DFT results

hexagonal Cd3S2Te [P6_3mc, no. 186], (10-10) slab, 7.4 Å slab; r2SCAN; surface energy: 0.28 J/m²
orthorhombic RhCo5Ni2 [Pmmn, no. 59], neutral Ni vacancy, 32-atom supercell, referenced to the pure elements; PBEsol; energy of formation: 2.00 eV